Calculated properties

| formula | space group | system | functional | computed widest DOS gap near the Fermi level E_F [eV] | computed occupied-unoccupied gap [eV] | experiment |
|---|---|---|---|---|---|---|
| ordered Cd0.75Zn0.25S0.125Se0.875 | P3m1 | - | HISS+SOC | 1.852 | 1.852 | - |
| zirconium tin platinum sulfide (ZrSnPtS6) | Cm | V_Sn (q = 0) defect, 36-atom cell | r2SCAN0 | 1.916 | 1.916 | - |
| Fr2PtH4 | I4/mmm | - | HSE06 | 3.188 | 3.188 | - |
| red lead (Pb3O4) | P4_2/mbc | - | CAM-B3LYP | 5.222 | 5.222 | band gap 2.14 eV (red lead) |